Calculated properties

orthorhombic InAlAsSb (Pmm2) (+1.2% uniaxial strain along [001]) was studied in DFT-HSE06, where its calculated min. direct gap equals 0.704 eV. Experiment gives SnO2 (P42/mnm) a band gap of 3.7 eV (rutile, 0 K). cassiterite (tin(IV) oxide) was studied in DFT-HSE06, where its calculated min. direct gap equals 2.423 eV.